Computed values

orthorhombic potassium mercury fluoride (K2Hg2F7) [Cmmm]
functional: r2SCAN
DOS at the Fermi level (SOC included): 0.58 per eV per atom